First-principles data

[GGA-PBE] rhombohedral K2Ba3Sr3 (No. 160), (11-20) surface, d_slab = 3.5 Å: density of states within about 0.2 eV of the Fermi level = 1.783 states/eV per atom
[GGA-PBEsol] Ruddlesden–Popper Sr3V2O7, O-site N (N_O) (site 3 of 3), doped with 14.3% nitrogen: spin polarisation near the Fermi level = 22.05 %, net spin moment of the cell = 0.608 μB, largest spin moment on one atom = 0.312 μB
[GGA-PBE] TiSi (Cmmm): density of states within about 0.2 eV of the Fermi level = 0.596 states/eV per atom, mean Fermi velocity = 4.301 10⁵ m/s
[EAM (force field)] FeMo2Ni2 (C2/m) (remark: not the ground state): bulk modulus = 152 GPa